Q: What does r2SCAN meta-GGA give for monoclinic intermetallic MnZnBi in P2_1/m, No. 11?
A: The modulus of rigidity (G) is 27 GPa and the modulus of elasticity in tension is 70 GPa.

Q: What does r2SCAN+rVV10 give for monoclinic Hg3SeTe2 in Cc, No. 9?
A: The modulus of rigidity (G) is 13 GPa and the modulus of elasticity in tension is 35 GPa.

Task: estimate the r2SCAN meta-GGA result for MnFe3Al4 in P4/mmm.
Answer: modulus of rigidity (G) 74 GPa and modulus of elasticity in tension 187 GPa

Q: What does r2SCAN meta-GGA give for NaAuTe in P63/mmc?
A: The modulus of rigidity (G) is 11 GPa and the modulus of elasticity in tension is 31 GPa.

Task: estimate the r2SCAN+U result for cubic potassium manganese fluoride (K6MnF8) in Fm-3m, No. 225.
Answer: modulus of rigidity (G) 18 GPa and modulus of elasticity in tension 46 GPa

Q: What does r2SCAN+rVV10 give for monoclinic Cu2S3SiTeZn in Cm, No. 8?
A: The modulus of rigidity (G) is 34 GPa and the modulus of elasticity in tension is 90 GPa.

Task: estimate the r2SCAN meta-GGA result for Y2Mo3Si4 in Pnma.
Answer: modulus of rigidity (G) 107 GPa and modulus of elasticity in tension 262 GPa

Task: estimate the r2SCAN meta-GGA result for tetragonal intermetallic Nb5W3 in P4/mmm, No. 123.
Answer: modulus of rigidity (G) 52 GPa and modulus of elasticity in tension 144 GPa

Q: What does r2SCAN meta-GGA give for Sc4V23PtGe24 in C2?
A: The modulus of rigidity (G) is 99 GPa and the modulus of elasticity in tension is 241 GPa.

Task: estimate the r2SCAN meta-GGA result for SrLaPtAs2 in C2/m.
Answer: modulus of rigidity (G) 36 GPa and modulus of elasticity in tension 92 GPa

Q: What does r2SCAN meta-GGA give for spinel MnO4V2?
A: The modulus of rigidity (G) is 47 GPa and the modulus of elasticity in tension is 129 GPa.

Q: What does r2SCAN+rVV10 give for orthorhombic intermetallic Ba3Bi4 in Fdd2, No. 43?
A: The modulus of rigidity (G) is 12 GPa and the modulus of elasticity in tension is 32 GPa.

Q: What does r2SCAN+D4 give for Ge2SeS in Pmc21?
A: The modulus of rigidity (G) is 21 GPa and the modulus of elasticity in tension is 50 GPa.

Task: estimate the r2SCAN meta-GGA result for Heusler Ag2LiSn in Fm-3m, No. 225.
Answer: modulus of rigidity (G) 19 GPa and modulus of elasticity in tension 52 GPa

Q: What does r2SCAN meta-GGA give for Y4GaGe3 in Pmm2?
A: The modulus of rigidity (G) is 60 GPa and the modulus of elasticity in tension is 144 GPa.

Task: estimate the r2SCAN meta-GGA result for monoclinic scandium gallium telluride (Sc4GaTe3) in P2/c, No. 13.
Answer: modulus of rigidity (G) 39 GPa and modulus of elasticity in tension 97 GPa

Task: estimate the r2SCAN meta-GGA result for orthorhombic intermetallic Dy2Ni2Cu in Immm, No. 71.
Answer: modulus of rigidity (G) 27 GPa and modulus of elasticity in tension 76 GPa

Q: What does r2SCAN+U+rVV10 give for monoclinic Cl2Ni2O3Te in P2_1/m, No. 11?
A: The modulus of rigidity (G) is 27 GPa and the modulus of elasticity in tension is 71 GPa.

Task: estimate the r2SCAN meta-GGA result for hexagonal intermetallic SrRh3Zn2 in P6/mmm, No. 191.
Answer: modulus of rigidity (G) 54 GPa and modulus of elasticity in tension 141 GPa

Task: estimate the r2SCAN meta-GGA result for orthorhombic Sr2Ta2O7 (strontium pyrotantalate) in Cmc2_1, No. 36.
Answer: modulus of rigidity (G) 75 GPa and modulus of elasticity in tension 187 GPa

Q: What does r2SCAN meta-GGA give for orthorhombic intermetallic LiLaNi in Cmcm, No. 63?
A: The modulus of rigidity (G) is 13 GPa and the modulus of elasticity in tension is 33 GPa.

Q: What does r2SCAN meta-GGA give for PbNiO3 in R3c?
A: The modulus of rigidity (G) is 67 GPa and the modulus of elasticity in tension is 174 GPa.

Q: What does r2SCAN meta-GGA give for tetragonal scandium gallium germanide (Sc3Ga2Ge3) in I4cm, No. 108?
A: The modulus of rigidity (G) is 40 GPa and the modulus of elasticity in tension is 104 GPa.

Q: What does r2SCAN+rVV10 give for Ba8AgGa2 in C2/m?
A: The modulus of rigidity (G) is 9 GPa and the modulus of elasticity in tension is 22 GPa.